Compound; Case; Functional; Remark; log10(net TOF / s⁻¹) at 150 °C, without competing reactions; log10(net TOF / s⁻¹) at 250 °C, without competing reactions; log10(net TOF / s⁻¹) at 350 °C, without competing reactions
a-SiO2 slab with 4.1 surface OH per nm²; "reaction O-H* + Ru(EtCp)2 → O-Ru(EtCp)* + EtCpH (Ru(EtCp)2 = bis(ethylcyclopentadienyl)ruthenium) at a full inhibitor layer of butyl(dimethylamino)dimethylsilane (bound by SiMe2(nBu)(NMe2) + H* → SiC6H15* + C2H7N; 2.1 per nm²), less one molecule per cell,, 1.45 nm² surface unit cell, gas-phase pressure of 10 Pa"; transition-state theory on r2SCAN+rVV10; "not checked against measurements; an unconfirmed saddle; one patch of a glass that a learned potential made; the separated products may be too high; the slab has a lower form; with estimated vibrations"; -19.8; -15.7; -13.0